formula; symmetry; system; theory; remark; result
ordered AlP0.5As0.5; P-4m2; -2.4% [001] uniaxial strain; GFN1-xTB (tight binding); -; atomic volume 21.3 Å³/atom
Ca2HgSi; Fm-3m; -; DFT-LDA; without LO-TO splitting; ω_max(Γ) 203 1/cm
Ta2WMoP4; P3m1; -; WC; -; D(E) averaged from about 0.2 eV below to about 0.2 eV above EF 0.428 states/eV per atom
HgZn3STe3; R3m; -; SevenNet-l3i5 (machine-learned potential); -; "C44 14.90 GPa; Poisson's ratio (Voigt–Reuss–Hill average) 0.341; polycrystalline longitudinal sound velocity 3.287 km s⁻¹; aggregate shear-wave velocity VS 1.614 km s⁻¹; Debye temperature derived from elastic moduli 175.8 K"